r2SCAN meta-GGA run on rhombohedral ZrSnN2 (space group No. 160) finished: compression modulus = 48 GPa
r2SCAN meta-GGA run on orthorhombic KNiF5 (space group No. 19), (100) facet, no spin finished: ionisation energy = 8.2 eV
r2SCAN meta-GGA run on rhombohedral Na2YScSeS3 (space group No. 160) finished: formation enthalpy = -2.0 eV/atom
r²SCAN+U run on orthorhombic InMoO4 (space group No. 65) (remark: the magnetic order is undecided) finished: net spin moment = 0.2 μB/atom
r2SCAN meta-GGA run on orthorhombic Pt5Zn4Ga (space group No. 47) finished: atomic volume = 14 Å3/atom
r2SCAN meta-GGA run on Cu5NiGa2S8 (space group Imm2) finished: density = 4.49 g/cm^3, decomposition energy (negative if stable) = 11 meV per atom, cohesive energy = 3.87 eV/atom, density of states at the Fermi energy = 0.53 per eV per atom
r2SCAN meta-GGA run on LiRu7Rh4 (space group P3m1), spin-orbit: if heavy finished: r2SCAN square-wire resistivity ρ (w = 8 nm, T = 300 K, any SOC correction included) = 12.7 μΩ·cm
a learned potential, on a structure that it relaxed and DFT didn't run on rhombohedral ordered Mg0.2Cd0.05Zn0.75Cu (space group No. 166), partner: Cu(111), face: (1 1 0) finished: adhesion work with the copper (111) surface predicted by a machine-learned interatomic potential on its own optimized geometry, without DFT optimization = 2.96 J m⁻²
DFT-LDA run on YGe3 (space group Cmcm) finished: formation enthalpy = -0.6 eV/atom
HSE06 hybrid DFT run on Ca2MoO5 (space group C2) finished: computed smallest direct band-gap energy E_g,dir = 4.57 eV, bandgap calculated with spin–orbit coupling (SOC) = 4.51 eV, density = 3.52 g/cm^3, decomposition energy (negative if stable) = 56 meV per atom
G₀W₀@r²SCAN (with r²SCAN's spin-orbit coupling added) run on orthorhombic Mg2CdS3 (space group No. 36) finished: computed minimum direct band gap (G0W0+SOC) = 4.40 eV, computed G₀W₀+SOC gap difference E_g(direct) − E_g(fundamental) = 0.00 eV
r²SCAN+U run on cubic Ni6PtO8 (space group No. 225) finished: net spin moment = 0.0 μB/atom
r2SCAN meta-GGA run on hexagonal Zr3S2 (space group No. 194), (10-15) facet finished: E_surf = 1.7 J m⁻²
r2SCAN meta-GGA run on monoclinic Ti2MoC2 (space group No. 12) finished: superconducting gap variation over the Fermi surface (r2SCAN) = 57 %, r2SCAN superconducting coherence length in the clean limit = 144 nm, λ_L (clean limit, r2SCAN) = 70 nm, r2SCAN-calculated λ × mean-squared phonon energy = 794 meV², ω_log (r2SCAN) = 26.2 meV
r2SCAN meta-GGA run on Zr5ReOs4 (space group R-3m) finished: ρ_ph(300 K) along the best-conducting direction (r2SCAN) = 3.13 μΩ·cm, resistivity anisotropy ρ_max/ρ_min (r2SCAN) = 1.12, phonon-limited resistivity at 77 K from the Ziman formula (r2SCAN) = 0.47 μΩ·cm, phonon-limited temperature coefficient of resistivity α (r2SCAN, 300 K) = 0.366 % per K, r2SCAN Drude scattering time τ at room temperature = 52.6 fs, ħω_p (r²SCAN) = 5.36 eV
r²SCAN+rVV10 run on 2H-tungsten sulfide selenide (space group No. 186) finished: atomic volume = 19 Å3/atom